r²SCAN ΔSCF on r²SCAN+rVV10 geometries predicts that a Si atom (bonded to 2 Cl, and to O of the surface) of intact adsorbed SiCl2 on hydroxylated m-HfO2(-111) with terminal and bridging OH coverages of 2.3 and 2.3 nm⁻² (θ = 0.76 nm⁻²) (remark: not checked against measurements; at best metastable, as a reacted form is lower) has a ΔEB(Si 2p3/2) relative to Si bound to 2 Cl in SiCl2(g) of -2.55 eV, a Si 2p3/2 XPS shift due to initial-state effects, relative to Si with 2 bonded Cl neighbors in SiCl2 vapor of -1.18 eV and a final-state effect on the Si 2p3/2 core-electron binding energy shift from Si bonded to 2 Cl in gaseous SiCl2 of -1.37 eV.
RPBE//rev-vdW-DF2 gives the reaction MoOI4* → MoI4* + O* on Si-terminated Mo5Si3(110) (remark: this method puts whole depositions too far uphill) a reaction energy with each species adsorbed separately of -0.36 eV.
detailed balance with unit sticking on optB88-vdW//rev-vdW-DF2 gives Al(CH3)ClI adsorbate on Al/Cu-terminated η2-CuAl(001) slab (axes b < c < a) (remark: the same calculation in rev-vdW-DF2 missed its lab check on binding energies) a log10 of the desorption rate constant in s⁻¹ at 200 °C of -5.0, a log10 of the desorption rate constant in s⁻¹ at 300 °C of -1.1 and a log10 of the desorption rate constant in s⁻¹ at 400 °C of 1.6.
GGA-PBEsol predicts that chromium atoms randomly occupying titanium lattice sites in TiSi2 (titanium disilicide) (space group Fddd, no. 70) (36% of Ti sites or 11.9 defects per 100 total sites, initial magnetic moments parallel) has a N(EF) of 0.45 states/(eV atom).
r²SCAN gives Re migration by the interstitial mechanism in V2N (space group P-31m) a Bader charge of Re in the lowest-energy configuration of -1.49 e, a magnetic moment of the rhenium atom in the minimum-energy configuration of 0 Bohr magnetons, a ground-state relaxation volume of 19.5 Å³ and a nearest rhenium-vanadium separation in the lowest-energy state of 2.15 Å.
r²SCAN on HSE06 geometries gives Al incorporated on the B sublattice (AlB) in h-boron nitride (space group P63/mmc, no. 194) (at the measured lattice, charge -1, spin 1/2, about Cs symmetry, nucleus: N with 2 B at 1.41 Å and 1 Al at 1.79 Å, 3.34 Å from the atom with the most spin) (remark: this charge is never the stable one; in a test radical the isotropic part was over 25% off the all-electron value) an isotropic hyperfine parameter A_iso of ¹⁴N of 13.5 MHz and a dipolar hyperfine coupling T of ¹⁴N (A∥ = A_iso + 2T) of 2.73 MHz.
TASK predicts that V_O–F complex near the a-HfO2/a-SiO2 interface (z = 5.5 Å into amorphous SiO2, with z = 0 at interface 1) (remark: one site in one model; shallow levels aren't counted) has an energetically favored charge state with the Fermi level at the top of the valence band of amorphous HfO2 of 1 e and a stable charge state at the CBM of amorphous HfO2 of -1 e.
HISS predicts that three-coordinated Si defect (2 × Si, 1 × O neighbors) near the interface of Si(001) with HfSiO4 (0.6 Å into the Si from interface 2, the lower (001) face of Si against HfSiO4, total charge 0, reaction: Si• + HF → Si-F + H) (remark: one path at one site in one model; an end point may not be fully relaxed; not checked against measurements) has a reaction energy referenced to isolated reactants, with the products fully separated of -0.16 eV.